## surface step Ti(NH)I4* + H* → Ti(NH)I3* + HI* on the N/Ti-terminated (100) face of TiN
r2SCAN+rVV10//rev-vdW-DF2 results
remark: this method puts whole depositions too far uphill
Δ_rE for separately adsorbed species: 0.37 eV

## 2×1-reconstructed Si(100) with both atoms of each dimer terminated by one H apiece, reaction Hf(MeCp)2Me2 → Hf(MeCp)2Me* + Me* (opening one of the surface's Si-Si bonds; Hf(MeCp)2Me2 = dimethylbis(methylcyclopentadienyl)hafnium), 1.18 nm² cell
optB88-vdW//r2SCAN+rVV10 results
remark: not checked against measurements; a structure isn't fully relaxed
energy change of reaction from isolated reactants to adsorbed products: -0.59 eV

## dried amorphous SiO2 surface exposing strained Si sites (free OH density 1.4 nm⁻²), reaction Ru(tmm)(CO)3 → Ru(tmm)(CO)2* + CO (Ru(tmm)(CO)3 = tricarbonyl(trimethylenemethane)ruthenium) at a full inhibitor layer of aniline (bound by aniline → C6H6N* + H*; 1.4 per nm²), less one molecule per cell,, 1.45 nm² cell
optB88-vdW//r2SCAN+rVV10 results
remark: not checked against measurements; one patch of a glass that a learned potential made; the slab has a lower form
energy change of reaction from isolated reactants to adsorbed products: 0.23 eV
reaction energy to the fully separated products, referenced to the separated reactants: 0.46 eV

## CO2* -> CO* + O* on γ-TiAl(110) with Al termination
rev-vdW-DF2 results
remark: not checked against measurements
Δ_rE for separately adsorbed species: -1.71 eV

## decomposition of adsorbed BHOH to adsorbed BH and adsorbed OH on the Mo(110) surface
rev-vdW-DF2 results
remark: not checked against measurements
Δ_rE for separately adsorbed species: -0.11 eV

## the reaction SiHOC(CH3)(CHC(CH3)(O))* → acac* + SiH* on Ir(111), acac: acetylacetonate
optB88-vdW//rev-vdW-DF2 results
remark: not checked against measurements
Δ_rE for separately adsorbed species: 0.33 eV

## amorphous HfO2 with 6.7 OH/nm², reaction Hf(NMe2)4 → Hf(NMe2)3* + NMe2* (Hf(NMe2)4 = tetrakis(dimethylamido)hafnium), 1.19 nm² cell
rev-vdW-DF2//r2SCAN+rVV10 results
remark: not checked against measurements; one patch of a glass that a learned potential made
energy change of reaction from isolated reactants to adsorbed products: -0.70 eV

## bare ruthenium(0001), reaction Ru(tmm)(CO)3 → C7H5O3Ru* + H* (by C-H scission; Ru(tmm)(CO)3 = tricarbonyl(trimethylenemethane)ruthenium) at a full inhibitor layer of iodoethane (bound by EtI → C2H4* + I* + ½ H2; 2.5 per nm²), 1.57 nm² cell
optB88-vdW//r2SCAN+rVV10 results
remark: not checked against measurements
energy change of reaction from isolated reactants to adsorbed products: 0.21 eV